First-principles data

According to HSE12, a (101)-oriented surface of tetragonal Fr2PoCl4Br2 in I4/mmm (12.4 Å thick film) has a calculated smallest direct gap of 4.324 eV.
According to DFT (r2SCAN), VW2Pd12 in I4/m has an average DOS within approximately ±0.4 eV of the Fermi level of 0.741 states/eV per atom and a ΔE_mix vs. I4/m VPd4 and I4/m WPd4 of -0.935 meV atom⁻¹.
According to DFT (r2SCAN), a calcium-for-tantalum substitution in trigonal TaSi2 in P3112 (site fraction 1/9) has an average DOS within approximately ±0.4 eV of the Fermi level of 0.255 states/eV per atom.
At the N12 level, a (010)-oriented surface of monoclinic Na2CN2 in C2/m (14.8 Å thick film) (remark: doubtful: it includes the strain energy of another functional's geometry) shows a surface formation energy of 0.26 J/m^2.
At the r2SCAN+SOC level, an arsenic-for-sulfur substitution (next to 1 Hf and 2 Sn) in monoclinic Hf2NbSnS8 in P2/m (site fraction 1/16) shows an average DOS within approximately ±0.4 eV of the Fermi level of 0.202 states/eV per atom.
At the DFT-LDA level, a neutral Pt interstitial in RaPtBiO6 in P312 (27-atom cell, from the pure elements) (remark: doubtful: it includes the strain energy of another functional's geometry) shows an energy of formation of 2.65 eV.
At the SOGGA level, Cu substituting for Zn in ilmenite-type ZnGeO3 in R-3 (1 in 8) (remark: doubtful: it includes the strain energy of another functional's geometry) shows a substitution energy E_sub of 2.45 eV.
According to DFT (PBEsol), the (100) surface of InBiS2 in P21/m (12.5 Å film) has an average DOS within approximately ±0.2 eV of the Fermi level of 0.121 states/eV per atom.
At the r2SCAN+rVV10+SOC level, a selenium-for-tellurium substitution (6-fold site) in hexagonal Nb3Te4 in P63/m (site fraction 1/16) (remark: doubtful: it includes the strain energy of another functional's geometry) shows a substitution energy E_sub of -0.80 eV.
At the DFT (PBEsol) level, monoclinic CsBeCl3 in C2/m (remark: without LO-TO splitting) shows a highest optical phonon frequency at Γ of 624 cm^-1.
At the DFT (PBEsol) level, tetragonal Hf2ZnIn in P4/mmm shows an average DOS within approximately ±0.2 eV of the Fermi level of 0.837 states/eV per atom, a modulus of rigidity (Hill average) of 50.55 GPa, a Hill-averaged Young's modulus of 132.2 GPa, an elastic tensor component C11 of 164.8 GPa, an elastic tensor component C12 of 87.56 GPa and an elastic tensor component C13 of 93.14 GPa.
According to DFT (r2SCAN), cubic Mg4Zr4Cu3AgIn4 in P-43m has a density of 6.538 g/cm³, an average nearest-neighbor distance of 2.908 Å, a lattice parameter a of 6.767 Å and an average nearest-neighbor distance around Zr (CN = 14) of 3.125 Å.